First-principles data

compound	symmetry	method	remark	result
orthorhombic Ni-Au-Ag-Ga compound Ni₃Au₂AgGa₂	#38	PBEsol	-	electronic density of states near the Fermi level (within about 0.2 eV) 0.548 states/eV per atom
hexagonal Fe-Ir compound FeIr₃	#194	PBEsol	not the ground state	electronic density of states near the Fermi level (within about 0.2 eV) 1.233 states/eV per atom; spin polarization ratio near the Fermi energy 43.75 %; largest local spin magnetic moment μ_spin 2.349 Bohr magnetons